Computed values

formula  case  functional  remark  result
amorphous multicomponent oxide with In, Ga and Zn cations in a mole ratio of 3:2:1  O atom (bonded to 3 In and 1 Ga; 3.82 Å from the defect) at an O vacancy holding two H (charge 0; as two H on metals; the missing O was bonded to 1 In and 2 Ga; nearest metals Ga at 2.1 Å, In at 2.1 Å, Ga at 2.4 Å, Ga at 3.2 Å and In at 3.7 Å)  HSE06 on r²SCAN geometries  such values missed their lab check; a learned potential made the glass  ¹⁷O quadrupolar coupling constant C_Q 2.47 MHz
a-InGaO (In:Ga = 3:1)  O atom (bonded to 3 In and 1 Ga; 2.82 Å from the defect) at interstitial H (charge -1; as a hydroxyl; nearest metals Ga at 2.4 Å, In at 2.6 Å, In at 2.7 Å, In at 2.8 Å and In at 2.9 Å)  r2SCAN meta-GGA  such values missed their lab check; a learned potential made the glass; metals trap two of the electrons, and in HSE06 such forms are almost never as stable as charge +1; includes a lasting rearrangement of the glass; the sign means little, as η is near 1  ¹⁷O quadrupolar coupling constant C_Q -1.96 MHz; electric-field-gradient (EFG) asymmetry η 0.90